Computed values

| compound | space group | case | expt. | functional | remark | result |
|---|---|---|---|---|---|---|
| Hf3O3N2 | Cmcm | Cl on O's site, site 8f at 0 0.04 0.12 | - | r2SCAN with HSE06 band edges | - | transition level below conduction band (0/-1) 0.87 eV |
| TiCu2Au2 | C2/m | - | - | DFT-r2SCAN | - | field gradient Vzz (Au) -8.26 ×10²¹ V/m²; field gradient's asymmetry (Au) 0.70; quadrupole coupling size (Au) 109 MHz; highest NQR line (Au) 58.9 MHz |
| NbV electrode on a-SiO2 | - | - | - | DFT-r2SCAN | a learned potential made the glass | unrelaxed work of separation 2.086 J/m² |
| suolunite (Ca2Si2O5(OH)2·H2O) | - | absolute temperature 300 K | - | DFT-r2SCAN | - | heat capacity weighted anharmonic linewidth percent of frequency 3.3 |
| HfZrAuZn | Amm2 | 197Au Mössbauer spectrum | - | DFT-r2SCAN | - | quadrupole splitting (Au) 4.03 mm/s; field gradient Vzz (Au) 38.0 ×10²¹ V/m²; field gradient's asymmetry (Au) 0.06 |
| amorphous Ga29Se55S16 | - | - | - | r2SCAN with HSE06's shift | - | computed Tauc gap 1.816 eV |
| V2MoRh | Cmcm | - | - | r2SCAN+SOC | - | magnetic anisotropy constant 0.15 MJ/m³; magnetic anisotropy energy 0.017 meV per magnetic atom |
| TaO2 | I41/a | - | - | r2SCAN+SOC | The undoped crystal's own electrons and holes change the coefficient by 10 μV/K or more up to 10¹⁹ per cm³ at 600 K and up to 10²⁰ at 900 K, and the second set's often at heavier doping and lower temperature too. Those values, of which some even have their sign reversed, hang on the gap, and on giving electrons and holes the same relaxation time. r2SCAN usually makes a gap too narrow. HSE06 gives these bands a gap of 1.32 eV; The holes are so heavy that they may hop rather than move in bands, which the calculation assumes | undoped conductivity over relaxation time (300 K) 1.3e-05 ×10¹⁸ per Ω m s; undoped conductivity over relaxation time (600 K) 0.022 ×10¹⁸ per Ω m s; undoped conductivity over relaxation time (900 K) 0.32 ×10¹⁸ per Ω m s |
| LiTl3Np2S6 | C2/m | - | - | r2SCAN+rVV10 | - | nearest neighbours (Np–S) 2.69 Å; nearest neighbours (Li–S) 2.75 Å; nearest neighbours (Tl–S) 3.17 Å |
| Hf2RhPt | Pmc21 | - | - | DFT-r2SCAN | - | field gradient Vzz (Pt) 24.3 ×10²¹ V/m²; field gradient's asymmetry (Pt) 0.56 |
| Ti6Nb5Pd | Immm | - | - | DFT-r2SCAN | The state that began with all its spins parallel has lost its moments, and lies 1.5 meV per spin above this order in r2SCAN, which is far less than parallel spins do in the model. So its spins don't follow the model, and none of these values can be relied on | Neel temperature 98 K; mean field temperature 129 K |
| Ba4Pd2In3 | C2/m | - | - | DFT-r2SCAN | - | nearest neighbours (Pd–In) 2.80 Å; nearest neighbours (Ba–Pd) 3.24 Å |
| BiCoIrO6 | P42nm | - | - | r2SCAN+U | - | field gradient Vzz (Ir) 16.5 ×10²¹ V/m²; field gradient's asymmetry (Ir) 0.49; quadrupole coupling size (Ir) 325 MHz; highest NQR line (Ir) 169 MHz |
| Nb4AuC2 | Cmcm | - | - | DFT-r2SCAN | - | field gradient Vzz (Au) 14.8 ×10²¹ V/m²; field gradient's asymmetry (Au) 0.33; quadrupole coupling size (Au) 196 MHz; highest NQR line (Au) 99.7 MHz; field gradient Vzz (C) -0.16 ×10²¹ V/m²; field gradient's asymmetry (C) 0.97 |
| type-II clathrate Ge | Fd-3m | As on Ge's site, site 8a at 0.12 0.12 0.12, in the growth that favours it most | - | r2SCAN with HSE06 band edges | further charges may be stable | formation energy with Fermi level in mid gap -0.18 eV |
| MgCu2 | Fd-3m | - | Debye temperature 332 K (C15) | DFT-PBE | - | longitudinal speed of sound 5.00 km/s; transverse speed of sound 2.58 km/s; Debye temperature 351 K |